First-principles data

DFT-HSE06 gives Si_Hf in monoclinic HfO2 (charge -1, spin 1/2, about C1 symmetry, nucleus: O with 1 Si at 1.67 Å and 2 Hf at 2.10 to 2.18 Å, 1.67 Å from the atom with the most spin) a ¹⁷O A-tensor eigenvalue of smallest magnitude of -39.8 MHz, a ¹⁷O principal hyperfine coupling constant (middle by magnitude) of -40.7 MHz, a ¹⁷O principal hyperfine coupling constant (largest in magnitude) of -67.6 MHz and a core spin-polarisation contribution to A_iso(¹⁷O) of 6.50 MHz. DFT-HSE06 predicts that Fe_Si in α-quartz SiO2 (charge 0, spin 2, about C2 symmetry, nucleus: O with 2 Si at 1.61 to 1.62 Å, 3.51 Å from the atom with the most spin, mean of 2 alike) has a ¹⁷O A-tensor eigenvalue of smallest magnitude of -0.15 MHz, a ¹⁷O principal hyperfine coupling constant (middle by magnitude) of -0.18 MHz, a ¹⁷O principal hyperfine coupling constant (largest in magnitude) of -1.00 MHz and a core spin-polarisation contribution to A_iso(¹⁷O) of 0.04 MHz. DFT-HSE06 predicts that V_Al in theta-Al2O3 (C2/m) (charge +2, spin 3/2, on the Al site with 4 O at a mean 1.77 Å, about C1 symmetry, nucleus: O with 1 O at 1.32 Å and 1 Al at 2.16 Å, 6.36 Å from the atom with the most spin) (remark: a lower, rearranged state exists; the state is in doubt; the ground state is unsure) has a ¹⁷O A-tensor eigenvalue of smallest magnitude of 16.3 MHz, a ¹⁷O principal hyperfine coupling constant (middle by magnitude) of 18.1 MHz, a ¹⁷O principal hyperfine coupling constant (largest in magnitude) of -91.0 MHz and a core spin-polarisation contribution to A_iso(¹⁷O) of 30.5 MHz. DFT-HSE06 predicts that Au_Zn in wurtzite ZnO (charge +2, spin 1/2, about Cs symmetry, nucleus: O with 1 Au at 2.03 Å and 3 Zn at 2.04 to 2.10 Å, 3.13 Å from the atom with the most spin) has a ¹⁷O A-tensor eigenvalue of smallest magnitude of 0.21 MHz, a ¹⁷O principal hyperfine coupling constant (middle by magnitude) of 2.12 MHz, a ¹⁷O principal hyperfine coupling constant (largest in magnitude) of -9.25 MHz and a core spin-polarisation contribution to A_iso(¹⁷O) of 1.78 MHz.